We ran r2SCAN meta-GGA on a germanium-for-aluminum substitution (site 1 of 2) in Al$_3$GaIn$_2$Sb$_6$ [Pmm2, #25] (1 out of 6) (remark: doubtful) and found that its substitution energy is 1.29 eV. When BaOsF6 [R-3] is calculated with HISS, the largest spin moment on one atom is 1.293 μB.